DFT results

When hcp Pd ((10-10) in-plane biaxial strain of -1%) is calculated with r2SCAN, the N(E) within ~0.2 eV of E$_{F}$ is 2.247 states/eV per atom, the energy difference ΔE with respect to the unstrained lattice is 1.677 meV/atom and the mean in-plane stress σ$_{∥}$ (positive = tensile) is -1.670 GPa.
We ran r2SCAN+D3(BJ) on SnSTe [P6$_{3}$mc, no. 186] and found that its ρ$_{calc}$ is 5.856 g cm⁻³, its mean NN distance is 2.780 angstrom, its lattice parameter a is 3.745 angstrom, its lattice constant c is 13.00 angstrom and its Sn-site bond length averaged over the 6 nearest neighbours is 2.842 angstrom.